First-principles data

When Ti<sub>5</sub>Al<sub>2</sub>CN<sub>2</sub> (R3m) is calculated with r2SCAN, the net magnetic moment μ is 0.00 μ_B/atom.